Q: What does r2SCAN give for Fe3Ta4V (Pmmm, No. 47) (remark: metallic, and in good metals electrons carry most of the heat)?
A: The bulk over shear modulus is 2.89, the longitudinal sound speed is 4.76 km/s, the transverse sound speed is 2.32 km/s, the mean sound speed is 2.60 km/s, the Debye temperature is 317 K and the minimum lattice thermal conductivity is 0.88 W/(m K).

Q: What does r2SCAN give for CdHgSr (P-6m2, No. 187)?
A: The absorption of a small sphere in water (400 to 700 nm) is 36 μm²/μm³ and the absorption of a small sphere in water (700 to 1350 nm) is 6.7 μm²/μm³.

Task: estimate the r2SCAN result for Sr2RhAg2 (C2/m).
Answer: unscreened plasma energy of free electrons 3.00 eV, least unscreened plasma energy over polarisations 2.39 eV, lowest plasmon 7.35 eV, plasmonic quality −ε1/ε2 at 633 nm 0.08, sunlight absorbed by an opaque piece 47 % and daylight through a 10 nm film 35 %

Q: What does r2SCAN+rVV10 give for Rb2RuCl6 (Fm-3m)?
A: The energy of formation is -1.58 eV per atom.

Q: What does r2SCAN+rVV10 give for Br3Cu2Rb (Cmcm, No. 63)?
A: The gap slope with pressure is 64.8 meV/GPa, the theoretical gap slope with log volume is -1.17 eV, the theoretical least direct gap slope with log volume is -1.17 eV and the hydrostatic bulk modulus is 18.1 GPa.

Task: estimate the r2SCAN result for Cu8Ga (I4/mmm, No. 139).
Answer: energy of formation -0.04 eV per atom

Q: What does r2SCAN+rVV10 shifted to the HSE06 gap give for CoRb2Te2 (Ibam, No. 72)?
A: The refractive index at long wavelengths is 2.12, the electronic permittivity is 4.51, the refractive index at 589 nm is 2.28, the birefringence at long wavelengths is 0.206, the birefringence at 589 nm is 0.327 and the Abbe number is 6.3.

Q: What does r2SCAN give for Cu2In3Sc3 (P-62m, No. 189)?
A: The interband ε2 (3 eV) is 11 and the interband ε2 (5 eV) is 7.8.

Q: What does r2SCAN+rVV10 give for HgLiNaSe2 (C2/m, No. 12)?
A: The electron density of states mass is 0.18 m_e, the effective density of conduction states at 300 K is 1.9e+18 per cm³, the distance to the next conduction band is 1.65 eV, the hole mass is 0.56 m_e, the hole density of states mass is 1.6 m_e and the effective density of valence states at 300 K is 5.2e+19 per cm³.

Q: What does r2SCAN+rVV10 give for CeSe8Tl4Y3 (R-3m, No. 166)?
A: The mean Bader basin volume (Tl) is 30.8 Å³, the mean Bader basin volume (Ce) is 20.9 Å³, the mean Bader basin volume (Y) is 15.4 Å³ and the mean Bader basin volume (Se) is 34.5 Å³.

Q: What does r2SCAN+U give for V3(PO4)2 (P-1)?
A: The mean electron mass is 4.90 electron masses.

Q: What does r2SCAN give for BaO5RuSr2 (Immm, No. 71)?
A: The mean Bader charge (Ba) is 1.56 e, the mean Bader charge (Sr) is 1.55 e, the mean Bader charge (Ru) is 1.78 e and the mean Bader charge (O) is -1.29 e.